- a-InGaZnO (In:Ga:Zn = 1:2:1), O atom (of those within 4 Å) whose 1s level changes most at an O vacancy (charge 0): r2SCAN with half a core hole (remark: such values missed their lab check; a learned potential made the glass; some sites include a lasting rearrangement of the glass) site-to-site variation in the centroid shift of the oxygen K-edge absorption spectrum (1σ, 32 sites) 0.22 eV, shift of the intensity-weighted mean energy of the oxygen K-edge absorption from the same atom's defect-free value, averaged across the 7 sites where the absorber is bound to 2 Ga and 1 Zn -0.10 eV, shift of the intensity-weighted mean energy of the oxygen K-edge absorption from the same atom's defect-free value, averaged across the 3 sites where the absorber is bound to 2 In and 1 Ga -0.05 eV, shift of the intensity-weighted mean energy of the oxygen K-edge absorption from the same atom's defect-free value, averaged across the 4 sites where the absorber is bound to 1 In and 2 Ga -0.12 eV, centroid shift of the O K-edge X-ray absorption, same atom with versus without the defect, mean over 9 sites bonded to 1 In, 1 Ga and 1 Zn 0.07 eV, centroid shift of the O K-edge X-ray absorption, same atom with versus without the defect, mean over 3 sites bonded to 1 In, 1 Ga and 2 Zn -0.35 eV
- amorphous indium-gallium oxide (2:1 In:Ga), hydroxyl's O at interstitial H (charge +1): r2SCAN with half a core hole (remark: such values missed their lab check; a learned potential made the glass; some sites include a lasting rearrangement of the glass) site-to-site variation in the centroid shift of the oxygen K-edge absorption spectrum (1σ, 33 sites) 0.26 eV, averaged shift in the mean absorption energy of the O K edge relative to the same atom without the defect, 7 sites bonded to 2 In 1.16 eV, shift of the intensity-weighted mean energy of the oxygen K-edge absorption from the same atom's defect-free value, averaged across the 4 sites where the absorber is bound to 2 In and 1 Ga 1.22 eV, averaged shift in the mean absorption energy of the O K edge relative to the same atom without the defect, 11 sites bonded to 3 In 1.42 eV, shift of the intensity-weighted mean energy of the oxygen K-edge absorption from the same atom's defect-free value, averaged across the 3 sites where the absorber is bound to 1 In and 1 Ga 1.40 eV, shift of the intensity-weighted mean energy of the oxygen K-edge absorption from the same atom's defect-free value, averaged across the 7 sites where the absorber is bound to 1 In and 2 Ga 1.33 eV